DFT results

- cubic Ni₂ZrSc in No. 225, Zr_Ni⁰, 32-atom cell: HSE06 density of states within about 0.4 eV of the Fermi level 0.643 states/eV per atom
- orthorhombic RuCr₃V₄ in No. 47, Vac_V⁰ (next to 4 Cr and 4 Ru), 32-atom cell: HSE06 density of states within about 0.4 eV of the Fermi level 0.601 states/eV per atom
- monoclinic Zn₂Sr₃Ba in No. 12, V_Sr⁰ (site 3 of 3), 36-atom cell: PBEsol density of states within about 0.4 eV of the Fermi level 1.193 states/eV per atom
- monoclinic AlGa₅N₅As in No. 8: r2SCAN+D4 density of states within about 0.4 eV of the Fermi level 0.035 states/eV per atom
- Ti5CrC2N4 in P1, neutral H interstitial, 24-atom cell: HSE06 density of states within about 0.4 eV of the Fermi level 0.245 states/eV per atom, spin polarisation near the Fermi level -13.10 %, net spin moment of the cell 4.549 μB, largest spin moment on one atom 2.270 μB
- triclinic Pd₃As in No. 1, V_As⁰, 32-atom cell: r2SCAN+rVV10 density of states within about 0.4 eV of the Fermi level 0.498 states/eV per atom
- tetragonal Al₄NiCo₃ in No. 123, V_Al⁰ (next to 8 Co), 32-atom cell: OFR2 density of states within about 0.4 eV of the Fermi level 0.473 states/eV per atom, spin polarisation near the Fermi level 9.32 %, largest spin moment on one atom 0.254 μB
- trigonal Sc₂Se in No. 164, Scᵢ⁰, 27-atom cell: v2-sregTM (remark: doubtful: a label or description may not fit the structure that was computed) density of states within about 0.4 eV of the Fermi level 0.997 states/eV per atom
- hexagonal Al₃Ag₂Ni in No. 187: MVS density of states within about 0.4 eV of the Fermi level 0.288 states/eV per atom
- monoclinic AsP in No. 11: LDA density of states within about 0.4 eV of the Fermi level 0.196 states/eV per atom
- tetragonal Pt₂TiScCa in No. 119, Ta_Sc, 1 in 5: BEEF-vdW density of states within about 0.4 eV of the Fermi level 0.758 states/eV per atom
- trigonal PtZrSe₂Te₂ in No. 156, V_Te⁰ (site 4 of 4), 36-atom cell: r2SCAN+rVV10 (remark: doubtful) density of states within about 0.4 eV of the Fermi level 0.293 states/eV per atom
- rhombohedral Au₄Ba₃ in No. 148: vdW-DF3-opt1 density of states within about 0.4 eV of the Fermi level 0.557 states/eV per atom
- RuO2 in Pa-3, Se substituting for O, 1 in 32: HLE17 density of states within about 0.4 eV of the Fermi level 0.597 states/eV per atom
- tetragonal PtVNb₆ in No. 139, Nb_Pt⁰, 32-atom cell: HSE06 density of states within about 0.4 eV of the Fermi level 0.784 states/eV per atom
- fcc Ir, substitutional erbium dopant, on 1 of 27 sublattice sites: HSEsol density of states within about 0.4 eV of the Fermi level 0.701 states/eV per atom, spin polarisation near the Fermi level 1.75 %, largest spin moment on one atom 2.974 μB
- TaCo6Al in P-6m2, neutral H interstitial, 24-atom cell: PBEsol density of states within about 0.4 eV of the Fermi level 1.210 states/eV per atom, spin polarisation near the Fermi level -39.66 %, net spin moment of the cell 15.13 μB, largest spin moment on one atom 1.025 μB
- monoclinic HgRhMg₅ in No. 12: r2SCAN density of states within about 0.4 eV of the Fermi level 0.412 states/eV per atom
- tetragonal In₈CuAgNi₂ in No. 89, Co_Ni (site 2 of 2), 1 in 4: r2SCAN density of states within about 0.4 eV of the Fermi level 0.456 states/eV per atom
- cubic GaZnCoRh in No. 216, In_Ga, 1 in 8: BEEF-vdW density of states within about 0.4 eV of the Fermi level 0.674 states/eV per atom
- monoclinic InCuAg₄ in No. 8, Hᵢ⁰, 36-atom cell: r2SCAN+D3(BJ) density of states within about 0.4 eV of the Fermi level 0.246 states/eV per atom
- hexagonal Hf₅Si₃ in No. 193, Ti_Si, 1 in 12: optB88-vdW density of states within about 0.4 eV of the Fermi level 0.583 states/eV per atom
- B20 NiSi, Mg_Si, 1 in 16: HSE06 density of states within about 0.4 eV of the Fermi level 0.218 states/eV per atom
- monoclinic Ti₃NbO₈ in No. 12: r2SCAN+D3(BJ)-ATM density of states within about 0.4 eV of the Fermi level 0.485 states/eV per atom
- rhombohedral CoMn₂Ba₃O₉ in No. 160, Co_Mn⁰ (site 2 of 2), 30-atom cell: PBEsol (remark: doubtful) density of states within about 0.4 eV of the Fermi level 0.434 states/eV per atom, spin polarisation near the Fermi level 27.52 %, net spin moment of the cell 1.75 μB, largest spin moment on one atom 2.267 μB
- ZrTi3Ge2 in I4mm, neutral N interstitial, 30-atom cell: PBEsol density of states within about 0.4 eV of the Fermi level 0.846 states/eV per atom
- hexagonal GaV₄MgC₂ in No. 187: PBEsol density of states within about 0.4 eV of the Fermi level 0.604 states/eV per atom
- triclinic Ti₃Se in No. 1, Te_Se, 1 in 8: optPBE-vdW density of states within about 0.4 eV of the Fermi level 0.906 states/eV per atom
- α-ThSi2-type LaGe₂, As_Ge, 1 in 20: r2SCAN+SOC density of states within about 0.4 eV of the Fermi level 0.433 states/eV per atom
- monoclinic In₃Cu₈Hf in No. 8, Ag_In (next to 12 Cu, 3 Hf and 1 In), 1 in 9: optPBE-vdW density of states within about 0.4 eV of the Fermi level 0.252 states/eV per atom
- hexagonal GaMg₂ in No. 190: r2SCAN (remark: doubtful) density of states within about 0.4 eV of the Fermi level 0.288 states/eV per atom
- trigonal Co₉MoTa₂ in No. 164: PBEsol density of states within about 0.4 eV of the Fermi level 0.959 states/eV per atom, shear modulus (Hill average) 160.5 GPa, Young's modulus (Hill average) 404.4 GPa, elastic constant C11 517.4 GPa, elastic constant C12 175.7 GPa, elastic constant C13 149.4 GPa